GaN, H–Li defect pair (H_i–Li_Ga), charge +1, spin 1, about Cs symmetry, nucleus: N with 3 Ga at 1.95 to 1.99 Å and 1 Li at 2.05 Å, with the most spin, mean of 2 alike by HSE06 hybrid DFT => principal ¹⁴N hyperfine value (smallest in size) -5.22 MHz, principal ¹⁴N hyperfine value (middle in size) -5.55 MHz, principal ¹⁴N hyperfine value (largest in size) 46.5 MHz, core-polarization part of the isotropic ¹⁴N hyperfine coupling -17.6 MHz
AlN, vacancy–Ge defect pair (V_Al–Ge_Al), charge -1, spin 1/2, about Cs symmetry, nucleus: N with 4 Al at 1.89 to 1.91 Å, 2.87 Å from the atom with the most spin by HSE06 hybrid DFT => principal ¹⁴N hyperfine value (smallest in size) 2.03 MHz, principal ¹⁴N hyperfine value (middle in size) 2.07 MHz, principal ¹⁴N hyperfine value (largest in size) 8.40 MHz, core-polarization part of the isotropic ¹⁴N hyperfine coupling -1.92 MHz